r²SCAN+D3(BJ)-ATM+SOC predicts that As14Be2Te19 [P1] (close pair) (remark: doubtful: it includes the strain energy of another functional's geometry) has a pair binding energy (negative = bound) of -2.062 eV.
PBEsol predicts that a gallium atom occupying an indium lattice site (8-fold site) in orthorhombic SrFe2In3 [Cmcm, orthorhombic] (site fraction 1/12) (remark: not the ground state) has a density of states N(E) averaged over approximately E_F ± 0.4 eV of 0.878 states/eV per atom, a spin polarisation of the electronic states near the Fermi level of -44.98 %, a total magnetization of the cell of 16.08 Bohr magnetons and a highest spin moment of any atom of 2.159 Bohr magnetons.
PET-MAD-S 1.6 (machine-learned potential) predicts that neutral antisite sulfur on the bismuth sublattice in monoclinic YTl2BiS4 [P2/m, monoclinic] (32-atom simulation cell, with respect to the elemental phases) has a formation enthalpy of 2.71 eV.
HSE12s gives a neutral gallium vacancy defect (next to 8 Ga and 4 Hf) in tetragonal HfZrGa6 [P4/mmm, tetragonal] (32-atom host supercell) a density of states N(E) averaged over approximately E_F ± 0.4 eV of 0.305 states/eV per atom.
evGW0@r²SCAN predicts that triclinic Zn3Cd5Te8 [P1, triclinic] has a calculated band-gap energy of 1.88 eV.
r²SCAN gives KAuCl2 [P63/mmc] an a of 4.866 Å and a unit-cell parameter c of 14.63 Å.
r²SCAN gives the (010) orthorhombic Hf4RhPd surface [Cmmm, orthorhombic] (t_film = 10.5 Å) a density of states N(E) averaged over approximately E_F ± 0.2 eV of 1.230 states/eV per atom.
LDA gives wolframite-type scandium tantalate (remark: doubtful: it includes the strain energy of another functional's geometry) a formation energy per atom of -3.56 eV per atom.
MACE-MPA-0+D3(BJ) (machine-learned potential) predicts that monoclinic SrCuBiS3 [P2_1/m, monoclinic] (remark: without LO-TO splitting) has a highest optical phonon frequency at Γ of 275 cm^-1.
rev-vdW-DF2 gives neutral antisite gold on the zinc sublattice (5-fold site) in tetragonal Ba2Au4Zn3Ga [P-4m2, tetragonal] (30-atom host supercell) a density of states N(E) averaged over approximately E_F ± 0.4 eV of 0.454 states/eV per atom.
vdW-DF3-opt2 predicts that the (110) cubic ZrPdNiSn surface [F-43m, cubic] (t_film = 6.8 Å) (remark: doubtful: it includes the strain energy of another functional's geometry) has a surface energy γ of 1.60 J/m2.
PET-MAD-S 1.6 (machine-learned potential) gives the (110) tetragonal Nb8Rh surface [I4/mmm, tetragonal] (t_film = 13.7 Å) a surface energy γ of 2.57 J/m2.